Crystal, Space group, measured, Theory, Bulk modulus K [GPa]
O2Si, I-42d, "O2Si (amorphous, fused quartz): bulk modulus = 36.5 GPa (approximate)", r2SCAN, 26
B2ReV, I4_1md, -, r2SCAN, 342
GeS2, I-42d, GeS2 (amorphous): bulk modulus = 13.5 GPa, r2SCAN, 24
CdGeRb2Te4, Fddd, -, r2SCAN+rVV10, 15